Calculated properties

Task: estimate the DFT (LDA) result for Al11Ti5 [P4mm, tetragonal].
Answer: density of states within about 0.4 eV of the Fermi level 0.482 states/eV per atom

Task: estimate the optPBE-vdW result for ScY3S4 [Pm-3m, cubic].
Answer: density of states within about 0.4 eV of the Fermi level 0.505 states/eV per atom

Task: estimate the DFT-r2SCAN result for Ni8CuRhAl10 [I4/mmm] (+3% biaxial strain in the (001) plane).
Answer: density of states within about 0.4 eV of the Fermi level 0.409 states/eV per atom, energy relative to the unstrained cell 11.89 meV/atom and mean in-plane stress, positive in tension 5.298 GPa

Task: estimate the SOGGA result for YMnFeSi2 [F222] (at 12 GPa).
Answer: density of states within about 0.4 eV of the Fermi level 0.730 states/eV per atom, spin polarisation near the Fermi level -32.72 % and largest spin moment on one atom 1.782 μB

Q: What does DFT (LDA) give for Sn3Pd2Cu6Sb [Pmm2, orthorhombic]?
A: The density of states within about 0.4 eV of the Fermi level is 0.400 states/eV per atom.

Q: What does DFT-PBEsol give for Sn3Au12Sb [Fmm2, orthorhombic]?
A: The density of states within about 0.4 eV of the Fermi level is 0.277 states/eV per atom.

Q: What does DFT-HSE06 give for In2CrSe2S2 [Imma, orthorhombic] (↑↓↑↓ spin stacking of (110) planes)?
A: The density of states within about 0.4 eV of the Fermi level is 0.110 states/eV per atom and the largest spin moment on one atom is 3.509 μB.

Task: estimate the DFT-PBEsol result for Cu9Pd2Pt [P4/mmm, tetragonal] (-2% uniaxial deformation along [100]).
Answer: density of states within about 0.4 eV of the Fermi level 0.427 states/eV per atom, energy relative to the unstrained cell 1.439 meV/atom and uniaxial stress, positive in tension -1.742 GPa

Task: estimate the WC result for MoVSi [Pnma, orthorhombic].
Answer: density of states within about 0.4 eV of the Fermi level 0.822 states/eV per atom

Q: What does DFT-PBEsol give for InAl3Ru2Ag [Amm2, orthorhombic] (+2.4% equibiaxial strain in (001))?
A: The density of states within about 0.4 eV of the Fermi level is 0.448 states/eV per atom, the energy relative to the unstrained cell is 9.687 meV/atom and the mean in-plane stress, positive in tension is 4.341 GPa.

Task: estimate the DFT (LDA) result for orthorhombic Al6Mn.
Answer: density of states within about 0.4 eV of the Fermi level 0.334 states/eV per atom

Q: What does DFT-r2SCAN give for AlAgPdHf [P-42m, tetragonal]?
A: The density of states within about 0.4 eV of the Fermi level is 0.375 states/eV per atom.

Task: estimate the DFT (LDA) result for Mo3TiS2Te6 [P3m1, trigonal].
Answer: density of states within about 0.4 eV of the Fermi level 0.330 states/eV per atom

Task: estimate the DFT-HSE06 result for ordered Al0.5Ga0.5B2 [Immm, orthorhombic].
Answer: density of states within about 0.4 eV of the Fermi level 0.114 states/eV per atom

Q: What does DFT-PBEsol give for Ni9BiSb2O3 [P-3m1] (+3.6% shear strain between [0001] and [1-100])?
A: The density of states within about 0.4 eV of the Fermi level is 0.790 states/eV per atom.

Task: estimate the DFT-PBEsol result for Pb4Fe3 [C2/m, monoclinic] (lattice parameters set to Fe3Sn4 values).
Answer: density of states within about 0.4 eV of the Fermi level 0.717 states/eV per atom and largest spin moment on one atom 2.117 μB

Task: estimate the r2SCAN+SOC result for ZnMgRu2Cr [Pmmn, orthorhombic] (+2.25% equibiaxial strain in (100)).
Answer: density of states within about 0.4 eV of the Fermi level 0.698 states/eV per atom

Task: estimate the optB88-vdW result for Y2Co6Al3B [P-6m2].
Answer: density of states within about 0.4 eV of the Fermi level 0.981 states/eV per atom

Task: estimate the TM result for Au2Cu7Sn3 [P3m1].
Answer: density of states within about 0.4 eV of the Fermi level 0.336 states/eV per atom

Task: estimate the DFT-PBEsol result for Fe2AgSbTe4 [Aem2, orthorhombic] (-2.4% equibiaxial strain in (001)).
Answer: density of states within about 0.4 eV of the Fermi level 0.779 states/eV per atom, spin polarisation near the Fermi level 2.08 %, largest spin moment on one atom 2.654 μB, energy relative to the unstrained cell 3.969 meV/atom and mean in-plane stress, positive in tension -0.926 GPa

Q: What does optB88-vdW give for Pt6AlIn [P4/mmm] (P4/mmm order with 33% unlike pairs)?
A: The density of states within about 0.4 eV of the Fermi level is 0.631 states/eV per atom.

Q: What does rev-vdW-DF2 give for Ge8SiC7 [P3m1, trigonal]?
A: The density of states within about 0.4 eV of the Fermi level is 0.249 states/eV per atom.

Task: estimate the DFT-r2SCAN result for Ag2CuSn3 [R-3c, rhombohedral].
Answer: density of states within about 0.4 eV of the Fermi level 0.355 states/eV per atom

Task: estimate the DFT-r2SCAN result for Cu2Ni9Fe [P4/mmm, tetragonal] (+1.2% uniaxial deformation along [001]).
Answer: density of states within about 0.4 eV of the Fermi level 0.896 states/eV per atom, spin polarisation near the Fermi level -64.86 %, largest spin moment on one atom 3.128 μB, energy relative to the unstrained cell 0.479 meV/atom and uniaxial stress, positive in tension 1.376 GPa

Q: What does DFT-PBEsol give for Sc4TeS2 [Cmcm, orthorhombic] (+1.5% equibiaxial strain in (010))?
A: The density of states within about 0.4 eV of the Fermi level is 0.604 states/eV per atom, the energy relative to the unstrained cell is 2.747 meV/atom and the mean in-plane stress, positive in tension is 1.505 GPa.

Q: What does DFT-r2SCAN give for Zr10Cu4InGa [Cmmm] (at 10 GPa)?
A: The density of states within about 0.4 eV of the Fermi level is 0.746 states/eV per atom.

Q: What does DFT-PBEsol give for Al13P2 [R-3m, rhombohedral]?
A: The density of states within about 0.4 eV of the Fermi level is 0.345 states/eV per atom.

Task: estimate the DFT (LDA) result for Ta7NbAu4 [I4mm].
Answer: density of states within about 0.4 eV of the Fermi level 0.718 states/eV per atom

Q: What does DFT-r2SCAN give for PbFeTeO6 [P-31m, trigonal] (remark: doubtful)?
A: The density of states within about 0.4 eV of the Fermi level is 0.297 states/eV per atom, the spin polarisation near the Fermi level is -75.24 %, the largest spin moment on one atom is 1.939 μB and the energy relative to the P312 order is 158.7 meV/atom.

Task: estimate the optB88-vdW result for Pd4La3Si4 [Immm, orthorhombic].
Answer: density of states within about 0.4 eV of the Fermi level 0.666 states/eV per atom

Task: estimate the DFT (LDA) result for Co2LaGe2 [I4/mmm, tetragonal].
Answer: density of states within about 0.4 eV of the Fermi level 0.857 states/eV per atom

Q: What does DFT-HSE06 give for Ag3ZnCu2Lu6 [I4mm, tetragonal]?
A: The density of states within about 0.4 eV of the Fermi level is 0.511 states/eV per atom.